Compound & Space group & Method & Remark & Alloy formation enthalpy from the C2/c parent compounds CsAlTe2 and KAlTe2 [meV atom⁻¹] \\
\hline
CsKAl2Te4 & No. 5 & PBEsol+D3(BJ) & doubtful: it includes the strain energy of another functional's geometry & 14.02 \\